First-principles data

- Sc2CrTeO8 (Cmmm, No. 65): r2SCAN+SOC orbital moment of Cr for a-axis magnetisation -0.052 Bohr magnetons, Cr orbital moment for magnetization along the c axis -0.026 Bohr magnetons